{"compound": "YSc2InN4", "space_group": "No. 10", "system": "[100], [010] shear strain component = +4.5%", "method": "DFT-PBE", "calculated E_gap [eV]": 0.70}